At the r2SCAN level, Sr2PtAuIn4 (Amm2) shows an interband ε2 (0.5 eV) of 42, an interband ε2 (0.75 eV) of 36, an interband ε2 (1 eV) of 30, an interband ε2 (1.25 eV) of 26, an interband ε2 (1.5 eV) of 23 and an interband ε2 (2 eV) of 17.